With r2SCAN+rVV10, we obtain for AgBrCl2 [R-3m] a splitting of the top two valence bands of 0.00 eV.